First-principles data

At the r2SCAN level, Bi substituting for Sn in Na3Sn in I4/mmm (1 in 8) shows a substitution energy of -0.9 eV.